{"compound": "a regular C-C bond with added 2 H near the interface of SiO2 on the polar faces of 4H-SiC (model 4)", "system": "1.1 Å into the 4H-SiC from interface 1, the Si face, (0001), of 4H-SiC against SiO2", "method": "TASK", "remark": "one site in one model; a metastable level in HSE06; the same calculation in HSE06 missed its lab check", "trap energy ET − EV for the -1/-2 transition, with EV of 4H-SiC [eV]": 2.21}